We ran r2SCAN+rVV10 on Pb<sub>2</sub>MgZn<sub>7</sub>Sn<sub>2</sub>O<sub>8</sub> (space group P1, #1) and found that its enthalpy of formation is -1.35 eV per atom. We ran r2SCAN on ordered PdIn<sub>0.75</sub>Al<sub>0.25</sub> (space group R3, #146) and found that its net magnetization is 0.00 μB per atom. We ran r2SCAN on W<sub>7</sub>Tc<sub>2</sub>Si (space group P4/mmm, #123) and found that its shear modulus of elasticity is 143 GPa and its E is 371 GPa. When MgCd<sub>3</sub>GeS<sub>6</sub> (space group Cc, #9) is calculated with HSE06, the enthalpy of formation is -0.81 eV per atom. We ran r2SCAN on a (331) slab of pyrochlore samarium pyrogermanate (remark: may be polar) and found that its specific surface energy is 1.43 J/m^2. We ran r2SCAN on CoReN<sub>2</sub> (space group Pmm2, #25) and found that its average volume per atom is 10.7 Å³ per atom. When Na<sub>2</sub>YIO<sub>6</sub> (space group P2<sub>1</sub>/c, #14) is calculated with r2SCAN, the enthalpy of formation is -1.88 eV per atom. When Rb<sub>4</sub>Fe<sub>16</sub>GeTe<sub>19</sub> (space group C2, #5) is calculated with r2SCAN, the calculated density is 5.12 g/cc, the energy relative to the most stable decomposition products is 86 meV per atom and the cohesive energy is 3.38 eV per atom. We ran r2SCAN on Lu<sub>11</sub>Y<sub>11</sub>Ag<sub>2</sub>O<sub>36</sub> (space group P1, #1) and found that its net magnetization is 0.00 μB per atom. We ran r2SCAN on K<sub>2</sub>Os<sub>2</sub>O<sub>9</sub> (space group P-1, #2) and found that its O<sub>2</sub> release energy is 0.76 eV per molecule and its mass loss as O<sub>2</sub> in the first decomposition step is 2.7 %. We ran the study of adsorption in BEEF-vdW (on RPBE's structures) on the (10-11) surface of CoTe3 (space group R-3) (slab: large) and found that its BEEF-vdW ensemble spread of the H* binding energy is 0.11 eV, its BEEF-vdW ensemble spread of the S* binding energy is 0.08 eV and its BEEF-vdW error estimate for the adsorption energy of hydrogen relative to that of sulfur is 0.11 eV. We ran r2SCAN on CaAg3Nb11O30 (space group R3) and found that its calculated density is 5.71 g/cc and its cohesive energy is 6.36 eV per atom.